First-principles data

amorphous Ga-Zn-O with Ga:Zn = 5:1, Ga atom (bonded to 4 O; 3.96 Å from the defect) at interstitial H (charge +1; as a hydroxyl; nearest metals Ga at 2.3 Å, Zn at 2.3 Å, Ga at 2.6 Å, Ga at 2.7 Å and Ga at 2.8 Å)
functional: r²SCAN
remark: such values missed their lab check; a learned potential made the glass; includes a lasting rearrangement of the glass
quadrupole coupling C_Q of ⁷¹Ga: 22.2 MHz
field-gradient asymmetry η: 0.69